{"compound": "AlSb", "space_group": "F-43m", "system": "interstitial W", "method": "HSE06", "W–Al nearest-neighbour bond length for charge +2 [angstrom]": 2.67, "W–Al nearest-neighbour bond length for charge +1 [angstrom]": 2.63, "W–Al nearest-neighbour bond length for charge 0 [angstrom]": 2.62}